## the aqueous cleavage of the Si-C bond of Si(OH)3-CH2SiH3 (a cluster model of SiC or SiCO) by HF2⁻, 4 further explicit waters, etchant at 1 mol/L, associative path
ωB97M-V/C-PCM//B3LYP-D4 results
remark: this method missed its lab check
ΔG‡ at 25 °C (maximum rise in G from the reactants or any prior minimum): 137.7 kJ/mol
log10 of the reaction rate per bond in 1/s from the Eyring equation at 25 °C with 1 M etchant: -11.3

## Si nitride Si-N scission by H3PO4 (Si(NH2)F2-N(SiH3)2 cluster, aqueous phase), 3 additional explicit H₂O, etchant at 1 mol L⁻¹, associative reaction path
r²SCAN-D4/SMD//B3LYP-D4 results
remark: this method missed its lab check; in ωB97M-V/SMD it lies below a neighboring minimum, so is no barrier from that side
Gibbs free energy change from the isolated reactants to the second transition state (involving 2 H transfers) at 25 °C: 12.4 kJ/mol

## amorphous phase of In-Ga-Zn-O with 3:1:1 cation stoichiometry, O atom (neighbours Zn at 1.95 Å (which has 4 O), In at 2.04 Å (4 O), In at 2.11 Å (6 O); 3.3 Å from the defect) at an O vacancy (charge +1; the missing O was bonded to 2 In and 1 Ga; nearest metals Ga at 1.8 Å, In at 2.0 Å, In at 2.9 Å, In at 3.3 Å and Zn at 3.3 Å)
LAK on r²SCAN geometries results
remark: a learned potential made the glass; this form is never the stable one in HSE06
s-projected atomic spin population (PAW sphere): 0.004 electrons
spin-up minus spin-down p occupancy of the atom's PAW sphere: 0.045 electrons

## amorphous phase of In-Ga-Zn-O with 1:4:1 cation stoichiometry, Zn atom (neighbours O at 1.91, 1.96 and 1.96 Å; nearest metal Ga at 2.61 Å; 4.74 Å from the defect) at an O vacancy holding one H (charge 0; as H on metal; the missing O was bonded to 1 In, 1 Ga and 2 Zn; nearest metals Zn at 1.7 Å, Zn at 1.9 Å, Ga at 2.2 Å, In at 2.4 Å and Ga at 3.5 Å)
r2SCAN meta-GGA results
remark: a learned potential made the glass; this form is never the stable one in HSE06
s-projected atomic spin population (PAW sphere): 0.040 electrons
spin-up minus spin-down p occupancy of the atom's PAW sphere: 0.052 electrons
atomic d spin population ρd within the PAW radius: 0.020 electrons

## bare α-Al2O3(0001), Cl atom (in Cl5Si2; bonded to Si, and to Al of the surface; Cl-Si 2.39 Å, Cl-surface Al 2.39 Å) of reacted Si2Cl6 (split into Cl5Si2 (on Al and O) and Cl (on Al)), coverage 0.73 per nm²
r²SCAN on r²SCAN+rVV10 geometries results
remark: other products may be lower
Bader atomic charge q(Cl) in the electronic ground state: -0.75 e
final-state Bader charge of Cl, including the core-hole charge: -0.04 e
Bader electrons gained by the adsorbate upon core-hole creation (overestimates the charge transfer): 0.16

## oxidative reaction of the HO2⁻ ion with the Ge–Ge linkage of GeH(GeH3)2–GeH3 (a molecular model of germanium) in aqueous medium, oxidation by a one-step mechanism, 1 mol dm⁻³ etchant, 3 explicit water molecules added
B3LYP-D4/C-PCM results
remark: this method missed its lab check; ωB97M-V's barriers for Ge and SiGe are far above those from measured etch rates
Gibbs energy change at 25 °C on going from the structure at the foot of the ωB97M-V barrier to the one at its top: 118.3 kJ/mol

## lanthanum oxide (La2O3) [P-3m1], A-type structure, in shear on (11-20) along [0001], other stresses relaxed
r2SCAN meta-GGA results
remark: this method missed its lab check; the indices depend on the axes' setting, which may be turned 180° about c from the usual one
ideal shear strength (ISS) taken as the first peak in true stress: 6.25 GPa
τ_ideal/G: 0.157

## shorted metal/Al0.67Sc0.33N/metal structure ((0001)-oriented wurtzite film, Hf(0001) electrodes), 8-cation-layer film, minority cations ordered in zigzag chains, hcp-Hf electrodes strained to the film lattice, monodomain
r²SCAN+rVV10 results
remark: this method missed its lab check; an interface reacted; a band edge is near the Fermi level in r2SCAN+rVV10, so carriers may spill into the film; includes any change in the interface's bonding
electron barrier change ΔΦn upon polarization switching (away from the electrode minus toward it): -0.74 eV
thick-film-scaled ΔΦB for electrons (P away from electrode − P toward electrode): -0.72 eV
effective screening length: -0.030 Å

## dissociation of adsorbed CH3C into adsorbed CH2C and H on Mo(111)
r²SCAN+rVV10//rev-vdW-DF2 results
remark: not checked against measurements
ΔE_rxn (species adsorbed separately): -0.34 eV

## La-Rh-In compound La2Rh2In [P4/mbm], r²SCAN geometry
HSE06 hybrid DFT results
average Fermi velocity: 4.60 ×10⁵ m/s

## monoclinic Ga2O3, nearest-neighbor H(i)–C(O) pair, charge 0, spin 1/2, on the O site with 3 Ga at a mean 1.91 Å, about Cs symmetry, nucleus: Ga with 5 O at 1.94 to 2.08 Å and 1 C at 2.09 Å, 2.09 Å from the atom with the most spin, mean of 2 alike
PBEsol on HSE06 geometries results
remark: this charge is never the stable one
⁶⁹Ga quadrupolar coupling constant CQ: -10.3 MHz
Voronoi atomic spin population ρ: 0.050 electrons

## Ge(110), with one H on each top Ge atom, etch step (*Ge)(*GeH)GeF2 + HF(g) + H2O(g) → (*Ge)GeF3 + *GeH2 + H2O(g) (HF breaking the Ge-Ge chain bond, with H2O as the proton's relay; once the site has reacted with 1 HF), 1.36 nm² cell
r²SCAN+rVV10 results
remark: its k-points omit Γ, so the gap may be too wide
slab HOMO energy vs. vacuum before the reaction step: -5.24 eV
lowest unoccupied level of the slab relative to the vacuum level before reaction: -3.19 eV
slab HOMO energy vs. vacuum after reaction, with any gas-phase product removed: -5.46 eV

## unpassivated silicon (100) in the p(2×2) tilted-dimer structure, surface Si atom (bonded to 3 Si, and to C of the adsorbate; 0.4 Å below the adsorbate-free surface's top heavy atom) beside intact adsorbed CO2, adsorbate coverage of 0.85 per nm²
HSE06 ΔSCF on r²SCAN+rVV10 geometries results
Si 2p3/2 XPS peak position on a binding-energy scale zeroed at the adsorbate-free surface's vacuum level and calibrated with one measured line: 104.44 eV
binding energy offset of the silicon 2p3/2 photoemission peak from the substrate's own peak: 0.15 eV

## bare monoclinic HfO2(-111), C atom (in C3H9Si; bonded to 3 H and Si; one of 3 alike) of the adsorbed product of the step SiMe3Cl → SiMe3* + Cl*, coverage 0.76 per nm²
PBEsol ΔSCF on r²SCAN+rVV10 geometries results
remark: not checked against measurements; the product may have lower forms
C 1s binding energy shift relative to C bonded to 3 H and one Si in gas-phase SiMe3Cl: -1.08 eV

## bare β-Si3N4(0001), C atom (in C2H5O; bonded to 2 H, O and C) of reacted EtOH (split into C2H5O (on Si) and H (on N)), coverage 0.67 per nm²
HSE06 ΔSCF on r²SCAN+rVV10 geometries results
remark: not checked against measurements; the surface is metastable, as it has a lower form; other products may be lower
core-level C 1s binding-energy shift (relative to C bonded to 2 H, O and C in gaseous EtOH): -1.05 eV

## interstitial H in amorphous In-Zn oxide (In:Zn = 1:1), mean over O sites bonded to 1 In + 2 Zn
r2SCAN meta-GGA results
remark: a learned potential made the glass; not checked against measurements
ΔE vs the average O site for the +1 charge state: -0.26 eV